Simulation summary

Y4Zn2Al (R-3m, rhombohedral) by DFT (PBEsol) → lowest Γ-point phonon frequency excluding acoustic modes (imaginary reported as negative) 80.12 1/cm
InGa3NSb3 (P3m1, trigonal) by SevenNet-0 (machine-learned potential) → lowest Γ-point phonon frequency excluding acoustic modes (imaginary reported as negative) -180.8 1/cm
ErAlH6 (R-3m, rhombohedral) by SevenNet-l3i5 (machine-learned potential) → lowest Γ-point phonon frequency excluding acoustic modes (imaginary reported as negative) -272.9 1/cm
Pt3GeS4 (Pmm2) by SevenNet-l3i5 (machine-learned potential) (remark: doubtful: it relaxed to a cell whose proportions differ from the given one's by over 8%) → lowest Γ-point phonon frequency excluding acoustic modes (imaginary reported as negative) -26.39 1/cm
NbV5C2As2 (Amm2, orthorhombic) by PET-OMat-S (machine-learned potential) → lowest Γ-point phonon frequency excluding acoustic modes (imaginary reported as negative) 82.79 1/cm
ordered K0.25Cs0.75I (Cmmm, orthorhombic) by DFT (PBEsol) → lowest Γ-point phonon frequency excluding acoustic modes (imaginary reported as negative) 20.56 1/cm
Ag2AuAl (P4/mmm, tetragonal) by SOGGA → lowest Γ-point phonon frequency excluding acoustic modes (imaginary reported as negative) 81.49 1/cm
Ni7Pd9 (I4/mmm, tetragonal) by MACE-MPA-0 (machine-learned potential) → lowest Γ-point phonon frequency excluding acoustic modes (imaginary reported as negative) 67.43 1/cm
TlSnBi (R3m, rhombohedral) by PET-OMat-S (machine-learned potential) → lowest Γ-point phonon frequency excluding acoustic modes (imaginary reported as negative) 29.59 1/cm
Ge6S5 (C2/m, monoclinic) by PET-OMat-S (machine-learned potential) → lowest Γ-point phonon frequency excluding acoustic modes (imaginary reported as negative) -113.8 1/cm
Ti2IrPtNi2Zn2 (P-4m2) by PET-OMat-S (machine-learned potential) → lowest Γ-point phonon frequency excluding acoustic modes (imaginary reported as negative) -42.73 1/cm
In2Ga2N3As (Pm, monoclinic) by PET-MAD-S 1.6 (machine-learned potential) → lowest Γ-point phonon frequency excluding acoustic modes (imaginary reported as negative) 61.74 1/cm
Al3As2Sb (Immm, orthorhombic) by MACE-MPA-0 (machine-learned potential) → lowest Γ-point phonon frequency excluding acoustic modes (imaginary reported as negative) 57.67 1/cm
PuFe2 (P6_3/mmc, hexagonal) by DFT (PBEsol) → lowest Γ-point phonon frequency excluding acoustic modes (imaginary reported as negative) -57.91 1/cm
ordered Ba5N2Se0.5S1.5 (P1, triclinic) by DFT (PBEsol) → lowest Γ-point phonon frequency excluding acoustic modes (imaginary reported as negative) 30.34 1/cm
RhCoInAl (F-43m, cubic) by DFT (PBEsol) → lowest Γ-point phonon frequency excluding acoustic modes (imaginary reported as negative) 173.4 1/cm
Hf2MnCo3 (R-3m, rhombohedral) by PET-OMat-S (machine-learned potential) → lowest Γ-point phonon frequency excluding acoustic modes (imaginary reported as negative) 110.8 1/cm
MnMo3Ga4 (P4/mmm) by PET-OMat-S (machine-learned potential) (remark: not the ground state) → lowest Γ-point phonon frequency excluding acoustic modes (imaginary reported as negative) 66.82 1/cm
Sr2RhCoN (P4/mmm) by DFT (PBEsol) → lowest Γ-point phonon frequency excluding acoustic modes (imaginary reported as negative) 40.14 1/cm
Mn7Ru (I4/mmm, tetragonal) by MACE-MPA-0 (machine-learned potential) (remark: not the ground state) → lowest Γ-point phonon frequency excluding acoustic modes (imaginary reported as negative) 90.19 1/cm
PbSnS3 (Cmcm, orthorhombic) by PET-MAD-S 1.6 (machine-learned potential) → lowest Γ-point phonon frequency excluding acoustic modes (imaginary reported as negative) 35.93 1/cm
GaBN2 (R3m) by DFT (r2SCAN) → lowest Γ-point phonon frequency excluding acoustic modes (imaginary reported as negative) 268.8 1/cm
Pb5GeSe3S3 (P4/mmm, tetragonal) by DFT (PBEsol) → lowest Γ-point phonon frequency excluding acoustic modes (imaginary reported as negative) -96.29 1/cm
Mg2Zr2Sc (I4/mmm, tetragonal) by SevenNet-0 (machine-learned potential) (remark: doubtful: it relaxed to a cell whose proportions differ from the given one's by over 8%) → lowest Γ-point phonon frequency excluding acoustic modes (imaginary reported as negative) 55.42 1/cm
Zr6CAs (R-3, rhombohedral) by SevenNet-0 (machine-learned potential) → lowest Γ-point phonon frequency excluding acoustic modes (imaginary reported as negative) 65.98 1/cm
Ti6CuP2 (P-62m, hexagonal) by PET-MAD-S 1.6 (machine-learned potential) → lowest Γ-point phonon frequency excluding acoustic modes (imaginary reported as negative) 156.5 1/cm
Ag5Au2 (I4/mmm, tetragonal) by EAM (force field) → lowest Γ-point phonon frequency excluding acoustic modes (imaginary reported as negative) 40.08 1/cm
Al2B3P4As (R3m, rhombohedral) by SevenNet-l3i5 (machine-learned potential) → lowest Γ-point phonon frequency excluding acoustic modes (imaginary reported as negative) 71.21 1/cm
Pt5Al7 (Amm2, orthorhombic) by EAM (force field) → lowest Γ-point phonon frequency excluding acoustic modes (imaginary reported as negative) 59.25 1/cm
TlCu2InCl6 (R-3, rhombohedral) by PET-OMat-S (machine-learned potential) → lowest Γ-point phonon frequency excluding acoustic modes (imaginary reported as negative) 28.02 1/cm
CO2 (Cmce, orthorhombic), pressure: 0.5 GPa by optB86b-vdW → lowest Γ-point phonon frequency excluding acoustic modes (imaginary reported as negative) 69.34 1/cm
AuCuBi2O2S2 (P-4m2, tetragonal) by rev-vdW-DF2 → lowest Γ-point phonon frequency excluding acoustic modes (imaginary reported as negative) -122.5 1/cm, lowest photon energy hν with α ≥ 10 μm⁻¹ 1.299 eV, power reflection coefficient at 589 nm 33.67 %, RI at 589 nm 3.456, extinction coefficient k at 589 nm 0.993, RI at 193 nm 1.778